Calculations on neutral Ir<sub>Rh</sub> in Ti<sub>2</sub>Ir<sub>3</sub>Rh<sub>3</sub> (P-6m2) (24-atom cell) with DFT-r2SCAN yield an average nearest-neighbor outward relaxation at the defect site of -0.002 Å and a largest displacement of a host atom of 0.013 Å. With DFT-r2SCAN, we obtain for a (001) slab of Ir<sub>8</sub>Pd (I4/mmm) (5.7 Å film) a work function φ of 5.41 eV. Calculations on the (001) surface of V6W5Mo (Immm) (19.3 Å film) with DFT-r2SCAN yield a work function φ of 4.87 eV. With HSE06+D3(BJ), we obtain for a neutral Sb vacancy (site 5 of 5) in BiSb5Se2Te7 (P3m1) (45-atom cell, from the pure elements) (remark: doubtful: it includes the strain energy of another functional's geometry) an energy of formation of 2.27 eV. Calculations on a thin (001)-oriented layer of NbV<sub>6</sub>Mo<sub>2</sub> (about 9 Å thick (on the ordered crystal's own axes), with Ti for the outermost V) with DFT-r2SCAN yield a density of states within about 0.2 eV of the Fermi energy of 1.174 states/eV per atom. With r²SCAN+SOC, we obtain for a neutral Pt-on-Au antisite in PtPd3Au2 (P4/mmm) (24-atom cell) a density of states within about 0.4 eV of the Fermi energy of 1.058 states/eV per atom. Calculations on a neutral Ne interstitial in Ca2ScPt7P3 (I-4m2) (26-atom cell, from the pure elements) with optB88-vdW (remark: doubtful: it includes the strain energy of another functional's geometry) yield an energy of formation of 2.72 eV. Calculations on Cl<sub>O</sub> (site 3 of 5) in lead scandium tantalate (Pmm2) (16.7% Cl) with DFT (LDA) (remark: doubtful: the moment doesn't fit the electron count, so bands are partly filled on this k-mesh) yield a net spin magnetisation per cell of 0.537 μB and a maximum atom-resolved spin moment of 0.064 μB. Calculations on YSc<sub>4</sub> (I4/m) with DFT (LDA) yield a lowest zone-center optical phonon frequency (negative if imaginary) of 115.1 cm^-1. With DFT (LDA), we obtain for ordered Mg<sub>0.2</sub>Zn<sub>0.8</sub>O (Immm) a cell volume per atom of 9.4 Å3/atom. Calculations on the (010) surface of AgCdInSe3 (Cm) (8.5 Å film) with HSE12s yield a VBM depth below vacuum of 6.24 eV. With DFT-PBEsol, we obtain for CsZnAs (C2/m) a cell volume per atom of 31.7 Å3/atom. With DFT-r2SCAN, we obtain for neutral Zr<sub>Hf</sub> in ordered Hf<sub>0.25</sub>Zr<sub>0.75</sub>O<sub>2</sub> (I-42m) (48-atom cell) an average nearest-neighbor outward relaxation at the defect site of 0.025 Å and a largest displacement of a host atom of 0.025 Å. With DFT-PBEsol, we obtain for a (001) slab of ordered Si<sub>0.5</sub>Ge<sub>0.5</sub> (Fmmm) (14.6 Å film, hydrogen-capped) a VBM depth below vacuum of 4.25 eV. With DFT-r2SCAN, we obtain for neutral Pd<sub>Te</sub> in SrPdTe (P6<sub>3</sub>/mmc) (24-atom cell, from the pure elements) an energy of formation of 2.72 eV. Calculations on Mn<sub>Ti</sub> in Ti<sub>3</sub>IrPdIn<sub>3</sub> (P-6) (1 in 9) with HSE12 yield a maximum atom-resolved spin moment of 4.453 μB. Calculations on C<sub>N</sub> (next to 3 Hf and 3 Mo) in HfZrMoN<sub>3</sub> (P6<sub>3</sub>mc) (1 in 24) with DFT-PBEsol yield a density of states within about 0.4 eV of the Fermi energy of 0.439 states/eV per atom. Calculations on a (11-20) slab of BaNbRhO<sub>6</sub> (P312) (5.3 Å film) with DFT-HSE06 yield a VBM depth below vacuum of 7.14 eV. Calculations on Fe<sub>2</sub>Pt<sub>2</sub>Ni<sub>7</sub> (C2/m) with DFT-r2SCAN yield a density of states within about 0.4 eV of the Fermi energy of 0.902 states/eV per atom, a spin polarisation of the electronic states near the Fermi level of -66.75 % and a maximum atom-resolved spin moment of 3.061 μB. With DFT-r2SCAN, we obtain for CaAgGe<sub>2</sub> (P2<sub>1</sub>/m) a cell volume per atom of 21.2 Å3/atom. Calculations on Ni<sub>5</sub>Pd<sub>3</sub>Cu<sub>4</sub>Sn<sub>4</sub> (Pmmm) with HSEsol+SOC yield a theoretical band-gap energy of 0.00 eV. With DFT-HSE06, we obtain for the (10-10) surface of Zr6SiSb2 (P-62m) (13.0 Å film) a density of states within about 0.2 eV of the Fermi energy of 0.540 states/eV per atom. With rev-vdW-DF2, we obtain for a (010) slab of ordered Sn<sub>0.2</sub>Ge<sub>0.8</sub>Te (Cm) (8.4 Å film) a CBM depth below vacuum of 4.04 eV. Calculations on the (100) surface of Co2NiB (I-4) (8.4 Å film) with DFT-r2SCAN yield an E<sub>surf</sub> of 2.67 J/m^2. Calculations on Si<sub>Ge</sub> (next to 4 Ge and 4 Zr) in ZrAuGe<sub>2</sub> (P4/nmm) (1 in 16) with DFT-PBEsol yield a substitution energy of 0.04 eV. Calculations on a (001) slab of AlSn<sub>4</sub> (Ccce) (9.9 Å film) with EV93 yield a density of states within about 0.2 eV of the Fermi energy of 0.446 states/eV per atom. With DFT-PBEsol, we obtain for Br substituting for Te in BeTe (F-43m) (1 in 27) (remark: doubtful) a substitution energy of 1.19 eV. With AM05, we obtain for Y<sub>Hf</sub> (site 2 of 2) in Hf<sub>2</sub>Pt<sub>3</sub>Ni<sub>3</sub> (P6<sub>3</sub>/mmc) (1 in 12) (remark: doubtful: it includes the strain energy of another functional's geometry) a substitution energy of 0.59 eV. With HISS, we obtain for a (11-20) slab of ordered MgSe<sub>0.5</sub>Te<sub>0.5</sub> (P3m1) (6.6 Å film) a VBM depth below vacuum of 6.62 eV. Calculations on Hf<sub>2</sub>ZrV<sub>2</sub>Se<sub>10</sub> (C2/m) with rVV10 (remark: without LO-TO splitting) yield a top zone-centre optical mode of 245 cm^-1. Calculations on the (100) surface of Fe4Co3Pd (I4/mmm) (3.8 Å film) with DFT-r2SCAN yield a work function φ of 4.57 eV. Calculations on a thin (110)-oriented layer of ordered MgZr<sub>0.5</sub>Ti<sub>0.5</sub> (about 8 Å thick, with Zn for the outermost Mg) with DFT-r2SCAN yield a density of states within about 0.2 eV of the Fermi energy of 0.916 states/eV per atom.